First-principles data

## ordered GaAs0.4Sb0.6 (R3m, rhombohedral), biaxial ε_∥ = -2%, (0001) plane
DFT-PBEsol results
strain-induced change in total energy: 9.150 meV/atom
average in-plane stress (tensile positive): -2.776 GPa

## SnSiS2F2 (Pmn2_1, orthorhombic)
rev-vdW-DF2 results
a: 4.640 Å
lattice parameter b: 9.600 Å
c: 5.517 Å
theoretical density: 3.364 g cm⁻³
average nearest-neighbor distance: 2.007 Å

## Sc2TaNbO8 (I-4, tetragonal), biaxial ε_∥ = -3%, (001) plane
DFT-r2SCAN results
average in-plane stress (tensile positive): -15.57 GPa

## AuAg3In3Ga (Amm2, orthorhombic), biaxial ε_∥ = -1%, (010) plane
AM05 results
mean atomic volume: 19.0 Å^3/atom

## VTa3P4 (Pmm2, orthorhombic)
PET-OMat-S (machine-learned potential) results
E_f: -0.86 eV atom⁻¹

## Ag2ZnV2F14 (C2/m, monoclinic)
PBE+U results
largest single-site spin moment (m_max): 1.020 μB

## SnSb2S2Te2, sheet, +1% biaxial strain in its plane
HSE06@PBE results
remark: doubtful
electron affinity (EA): 4.21 eV

## InFeO3 (R32, rhombohedral), -1.5% axial strain in the [0001] direction
SevenNet-0 (machine-learned potential) results
strain-induced change in total energy: 1.213 meV/atom
tension-positive uniaxial stress: -2.150 GPa